formula; symmetry; method; magnetic moment [μ_B/atom]
NbPo₂; C2/m; r2SCAN+rVV10; 0.0
ZnNb₄S₈ (zinc niobium sulfide); P6₃mc; r2SCAN; 0.0
Be₅Cu₁₂PbGe₆Se₂₄; C2; HSE06; 0.0
NbSb (niobium antimonide); P6₃/mmc; r2SCAN; 0.0
PtTe8; R-3; r2SCAN+rVV10; 0.0
RbInO₂ (rubidium indium oxide); Pna2₁; r2SCAN; 0.0
Cu9O2; Immm; r2SCAN; 0.0
Co₅Zn₂GaSi₂ (cobalt zinc gallium silicide); P4mm; r2SCAN; 0.0